* rhombohedral TiSiC₂ [No. 160], (0001) plane strained biaxially by +1.5%: HSEsol calculated VBM–CBM gap 2.1 eV
* stishovite (SiO₂): r²SCAN+D4 (remark: doubtful: it includes the strain energy of another functional's geometry) formation enthalpy -3.0 eV per atom [lab value: formation enthalpy -874.4 kJ/mol (stishovite, 298 K)]
* HfSiC2 [P3m1]: AM05 hole effective mass (harmonic mean over directions) 0.911 m0
* beta-brass (CuZn) [Pm-3m]: PBEsol cell parameter a 2.909 angstrom, density 8.693 g/cm³, mean nearest-neighbour (NN) spacing 2.520 angstrom, shortest Zn–neighbor distance in the first coordination shell 2.520 angstrom, longest Zn bond length in the first coordination shell 2.520 angstrom [lab value: a = 2.94 Å (β-brass, CsCl type, 298 K), density 8.32 g/cm³ (zhanghengite, calculated from X-ray cell)]